## clean (110) surface of AlAs, reaction AsH2C(CH3)3(g) → AsH2* + C(CH3)3* (dissociative adsorption; AsH2 goes to the As atom and C(CH3)3 to the Al atom) at two bonded surface atoms (bare Al and bare As), 1.36 nm² surface cell
r2SCAN+rVV10 results
As-As bond length of the newly formed bond in the product: 2.45 Å
formed C-Al bond length in the final state (FS): 2.01 Å